Compound  Symmetry  Theory  Net magnetic moment [μB per atom]
ZrRh2Pt5Al4  I4/mmm  DFT (r2SCAN)  0.00
SnFe2CdAg4O8  P1  DFT (r2SCAN)  0.00
scandium sesquisulfide  R-3c  DFT (r2SCAN)  0.00
Mg2La2Te5  P-4m2  r2SCAN+rVV10  0.00